DFT results

## wurtzite GaN (P63mc), Li on Ga's site next to Mg on Ga's site, charge -1, spin 1, about Cs symmetry, nucleus: Ga with 4 N at 1.95 Å, 5.99 Å from the atom with the most spin
PBEsol on HSE06 geometries results
e²qQ/h for ⁶⁹Ga: 0.17 MHz
net spin within the atom's Voronoi cell: -0.001 electrons

## monoclinic Ga2O3, Si_Ga–Mg_Ga, charge +1, spin 1/2, on the Ga site with 4 O at a mean 1.84 Å and the Ga site with 6 O at a mean 2.00 Å, about C1 symmetry, nucleus: Ga with 4 O at 1.82 to 1.86 Å, 3.27 Å from the atom with the most spin
DFT-HSE06 results
e²qQ/h for ⁶⁹Ga: -23.4 MHz
electric field gradient asymmetry parameter: 0.89
net spin within the atom's Voronoi cell: -0.001 electrons
net p-electron spin within the atom's projector augmented-wave sphere: -0.001 electrons